| Crystal | Space group | Theory | Density of electronic states g(E) within roughly 0.4 eV on either side of the Fermi level [states/eV per atom] |
|---|---|---|---|
| Ti2MoCu | Fm-3m, No. 225 | DFT (r2SCAN) | 0.773 |